Computed values

## amorphous Al2O3 surface with an OH density of 7.2 nm⁻², H2 adsorbed on a full inhibitor layer of bis(dimethylamino)dimethylsilane (bound by SiMe2(NMe2)2 + H* → SiC4H12N* + C2H7N; 1.8 per nm²), 1.11 nm² cell, gas at 10 Pa
transition-state theory on HSE06-D3(BJ)//r²SCAN+rVV10 results
remark: r2SCAN+rVV10 missed its lab check on layers' densities and losses; one patch of a glass that a learned potential made; the slab has a lower form
log₁₀ of the equilibrium fractional surface coverage of the undissociated molecule at 250 °C, reactions excluded: -9.0

## amorphous SiO2 surface with an OH density of 4.1 nm⁻², HCOOH adsorbed, 1.45 nm² cell, gas at 10 Pa
transition-state theory on HSE06-D3(BJ)//r²SCAN+rVV10 results
remark: not checked against measurements; one patch of a glass that a learned potential made; the slab has a lower form
log₁₀ of the equilibrium fractional surface coverage of the undissociated molecule at 250 °C, reactions excluded: -5.1

## a-Si3N4 surface bearing 4.3 NH2 groups and 4.3 NH groups per nm², H2 adsorbed on a full inhibitor layer of methanesulfonic acid (bound by MeSO3H + NH2* → CH3SO3* + NH3; 3.4 per nm²), 1.16 nm² cell, gas at 10 Pa
transition-state theory on optB88-vdW//r²SCAN+rVV10 results
remark: r2SCAN+rVV10 missed its lab check on layers' densities and losses; one patch of a glass that a learned potential made; the slab has a lower form
log₁₀ of the equilibrium fractional surface coverage of the undissociated molecule at 250 °C, reactions excluded: -7.4

## pristine Ru(0001), tricarbonyl(1,3-cyclohexadiene)ruthenium adsorbed on a full inhibitor layer of butylphosphonic acid (bound by BuPO3H2 → PC4H10O3* + ½ H2; 5.7 per nm²), 1.57 nm² cell, gas at 10 Pa
transition-state theory on rev-vdW-DF2//r²SCAN+rVV10 results
remark: not checked against measurements; the reference layer relaxed to a lower form; with estimated vibrations
log₁₀ of the equilibrium fractional surface coverage of the undissociated molecule at 250 °C, reactions excluded: -10.0

## pristine Cu(111), H2O adsorbed on a full inhibitor layer of pivalic acid (bound by tBuCOOH → C5H9O2* + ½ H2; 3.4 per nm²), 1.48 nm² cell, gas at 10 Pa
transition-state theory on r²SCAN+rVV10 results
remark: this method missed its lab check on layers' densities and losses
log₁₀ of the equilibrium fractional surface coverage of the undissociated molecule at 250 °C, reactions excluded: -1.6

## pristine W(110), bis(cyclopentadienyl)dimethylhafnium adsorbed on a full inhibitor layer of aniline (bound by aniline → C6H6N* + ½ H2; 2.0 per nm²), 1.48 nm² cell, gas at 10 Pa
transition-state theory on r²SCAN+rVV10 results
remark: not checked against measurements; with estimated vibrations
log₁₀ of the equilibrium fractional surface coverage of the undissociated molecule at 250 °C, reactions excluded: -5.2